Computed values

- monoclinic Al<sub>5</sub>As<sub>3</sub>Sb<sub>2</sub> (Cm): PET-MAD-S 1.6 (machine-learned potential) shear modulus (Hill average) 34.82 GPa, Young's modulus (Hill average) 87.50 GPa, highest zone-centre vibration of the computed cell 352.1 cm⁻¹, Poisson's ratio (Hill average) 0.256, Vickers hardness (empirical estimate) 5.258 GPa, longitudinal speed of sound in a polycrystal 5.194 km/s
- tetragonal cobalt nickel silicide (CoNiSi<sub>4</sub>) (P4/mmm): PET-OMat-S (machine-learned potential) shear modulus (Hill average) 49.83 GPa, Young's modulus (Hill average) 134.7 GPa, energy of mixing from NiSi2 and CoSi2 in the Fm-3m structure -33.46 meV/atom
- cubic AlAgRbKF<sub>6</sub> (F-43m): DFT-PBEsol shear modulus (Hill average) 14.98 GPa, Young's modulus (Hill average) 41.22 GPa, highest zone-centre vibration of the computed cell 555.6 cm⁻¹, Poisson's ratio (Hill average) 0.376, longitudinal speed of sound in a polycrystal 4.263 km/s, transverse speed of sound in a polycrystal 1.900 km/s
- monoclinic Sn<sub>4</sub>S<sub>6</sub>TeSe (Pm): PET-OMAD-S+D3(BJ) (machine-learned potential) shear modulus (Hill average) 20.42 GPa, Young's modulus (Hill average) 51.88 GPa, highest zone-centre vibration of the computed cell 312.8 cm⁻¹, energy of mixing from Sn2S3Se and Sn2S3Te in the P21/m structure 3.613 meV/atom, Poisson's ratio (Hill average) 0.270
- orthorhombic titanium niobium silicide (TiNbSi<sub>4</sub>) (F222): PET-MAD-S 1.6 (machine-learned potential) shear modulus (Hill average) 126.0 GPa, Young's modulus (Hill average) 294.1 GPa
- monoclinic Ga<sub>5</sub>Sb<sub>2</sub>P<sub>2</sub>As (Pm): PET-MAD-S 1.6 (machine-learned potential) shear modulus (Hill average) 38.42 GPa, Young's modulus (Hill average) 95.38 GPa, highest zone-centre vibration of the computed cell 341.5 cm⁻¹, energy of mixing from Ga5P4As and Ga5Sb4As in the R3m structure 48.15 meV/atom
- L10 NiCu: DFT-PBEsol shear modulus (Hill average) 71.61 GPa, Young's modulus (Hill average) 192.1 GPa, energy of mixing from Cu and Ni in the Fm-3m structure 46.52 meV/atom, Poisson's ratio (Hill average) 0.341, longitudinal speed of sound in a polycrystal 5.610 km/s, transverse speed of sound in a polycrystal 2.757 km/s; vs experiment: Cu0.5Ni0.5 (alloy, Fm-3m): Young's modulus = 200 GPa (film, homogeneous annealed foil, (111) texture, in-plane, microtensile test)
- cubic copper silver bromide (Cu<sub>3</sub>AgBr<sub>4</sub>) (P-43m): PET-MAD-S 1.6 (machine-learned potential) shear modulus (Hill average) 6.45 GPa, Young's modulus (Hill average) 18.50 GPa, highest zone-centre vibration of the computed cell 168.4 cm⁻¹, energy of mixing from AgBr and CuBr in the F-43m structure 7.898 meV/atom, Poisson's ratio (Hill average) 0.433, longitudinal speed of sound in a polycrystal 3.212 km/s
- Cd2SeS (P4/mmm): DFT-PBE shear modulus (Hill average) 30.85 GPa, Young's modulus (Hill average) 80.16 GPa, energy of mixing from CdS and CdSe in the Fm-3m structure 15.24 meV/atom, Poisson's ratio (Hill average) 0.299, longitudinal speed of sound in a polycrystal 4.146 km/s, transverse speed of sound in a polycrystal 2.220 km/s
- orthorhombic Mg<sub>6</sub>As<sub>2</sub>BiSb (Fmm2): DFT-PBE shear modulus (Hill average) 18.68 GPa, Young's modulus (Hill average) 48.16 GPa, highest zone-centre vibration of the computed cell 304.6 cm⁻¹, energy of mixing from Mg3AsSb and Mg3AsBi in the Pmm2 structure -0.169 meV/atom
- Zn3CdTe3Se (R3m): Stillinger-Weber (force field) shear modulus (Hill average) 25.20 GPa, Young's modulus (Hill average) 66.21 GPa, highest zone-centre vibration of the computed cell 295.1 cm⁻¹, energy of mixing from Zn3CdTe4 and Zn3CdSe4 in the P-43m structure 10.92 meV/atom, Poisson's ratio (Hill average) 0.314, longitudinal speed of sound in a polycrystal 4.047 km/s
- monoclinic magnesium cadmium mercury telluride (MgCd<sub>2</sub>HgTe<sub>4</sub>) (Cm): SevenNet-0+D3(BJ) (machine-learned potential) shear modulus (Hill average) 8.17 GPa, Young's modulus (Hill average) 22.91 GPa, Poisson's ratio (Hill average) 0.402
- monoclinic Sb<sub>4</sub>S<sub>3</sub>Te<sub>2</sub>Se (Pm): MACE-MPA-0+D3(BJ) (machine-learned potential) shear modulus (Hill average) 7.35 GPa, Young's modulus (Hill average) 20.14 GPa, highest zone-centre vibration of the computed cell 306.9 cm⁻¹, energy of mixing from Sb4S3Se3 and Sb4S3Te3 in the P21/m structure 0.788 meV/atom, Poisson's ratio (Hill average) 0.369
- Mg3ZnSn2O8 (R-3m): DFT-PBE shear modulus (Hill average) 61.42 GPa, Young's modulus (Hill average) 161.1 GPa, highest zone-centre vibration of the computed cell 671.9 cm⁻¹, energy of mixing from Zn2SnO4 and Mg2SnO4 in the Fd-3m structure -1.465 meV/atom, Poisson's ratio (Hill average) 0.311, longitudinal speed of sound in a polycrystal 6.634 km/s
- NaSc3HgSbAs3 (R3m): PET-OMat-S (machine-learned potential) shear modulus (Hill average) 11.92 GPa, Young's modulus (Hill average) 32.72 GPa, highest zone-centre vibration of the computed cell 286.7 cm⁻¹, energy of mixing from NaSc3HgSb4 and NaSc3HgAs4 in the P-43m structure -0.861 meV/atom
- monoclinic Ge<sub>2</sub>Sn<sub>3</sub>SiN<sub>8</sub> (Pm): SevenNet-l3i5+D3(BJ) (machine-learned potential) shear modulus (Hill average) 46.01 GPa, Young's modulus (Hill average) 121.1 GPa, highest zone-centre vibration of the computed cell 905.8 cm⁻¹, energy of mixing from GeSi2N4 and GeSn2N4 in the Pm structure 44.02 meV/atom
- cubic cesium rubidium tin bromide (CsRbSnBr<sub>6</sub>) (F-43m): PET-OMAD-S (machine-learned potential) shear modulus (Hill average) 6.35 GPa, Young's modulus (Hill average) 16.07 GPa, elastic constant C11 17.45 GPa, elastic constant C12 8.41 GPa, elastic constant C44 7.97 GPa, highest zone-centre vibration of the computed cell 208.4 cm⁻¹
- trigonal chromium molybdenum nitride (CrMoN<sub>2</sub>) (P3m1): MACE-MPA-0 (machine-learned potential) shear modulus (Hill average) 171.3 GPa, Young's modulus (Hill average) 444.4 GPa, elastic constant C11 564.7 GPa, elastic constant C12 238.3 GPa, elastic constant C13 240.6 GPa, elastic constant C33 745.2 GPa
- Sn2Ge7Si3 (P3m1): SevenNet-l3i5 (machine-learned potential) shear modulus (Hill average) 26.18 GPa, Young's modulus (Hill average) 68.16 GPa, elastic constant C11 92.49 GPa, elastic constant C12 40.90 GPa, elastic constant C13 36.37 GPa, elastic constant C33 103.5 GPa
- rhombohedral tungsten molybdenum carbide (WMoC) (R3m): PET-OMat-S (machine-learned potential) shear modulus (Hill average) 108.5 GPa, Young's modulus (Hill average) 288.4 GPa, elastic constant C11 434.6 GPa, elastic constant C12 165.9 GPa, elastic constant C13 216.9 GPa, elastic constant C33 480.6 GPa
- TiAlO3 (R3c, #161): MACE-MPA-0 (machine-learned potential) shear modulus (Hill average) 81.18 GPa, Young's modulus (Hill average) 214.2 GPa, elastic constant C11 354.9 GPa, elastic constant C12 187.0 GPa, elastic constant C13 118.7 GPa, elastic constant C33 261.1 GPa
- In5GaBAlP8 (Pm): PET-OMAD-S (machine-learned potential) shear modulus (Hill average) 35.16 GPa, Young's modulus (Hill average) 90.89 GPa, highest zone-centre vibration of the computed cell 623.5 cm⁻¹, energy of mixing from In5Ga2AlP8 and In5B2AlP8 in the Pm structure 3.477 meV/atom
- Hf4TiSe10 (C2/m): PET-MAD-S 1.6+D3(BJ) (machine-learned potential) shear modulus (Hill average) 25.30 GPa, Young's modulus (Hill average) 61.68 GPa, Poisson's ratio (Hill average) 0.219
- orthorhombic Hf-Zr-Ni-Al compound HfZr<sub>2</sub>Ni<sub>3</sub>Al<sub>3</sub> (Amm2): PET-OMat-S (machine-learned potential) shear modulus (Hill average) 58.37 GPa, Young's modulus (Hill average) 152.7 GPa, Poisson's ratio (Hill average) 0.308, longitudinal speed of sound in a polycrystal 5.413 km/s, transverse speed of sound in a polycrystal 2.851 km/s, elastic Debye temperature 377.6 K